First-principles data

formula  symmetry  case  functional  theoretical largest eigenvalue gap in the neighborhood of the Fermi level [eV]  theoretical E_gap (HOMO-LUMO) [eV]
Al2 In1 Sb3  Pm  In_Al⁰ (site 1 of 4), 48-atom simulation cell  CAM-B3LYP  3.909  3.909
Cd1 Mg1 S6 Zn4  R3  V_S⁰ (next to 1 Cd, 1 Mg and 2 Zn), 48-atom simulation cell  r2SCAN+rVV10  2.650  2.650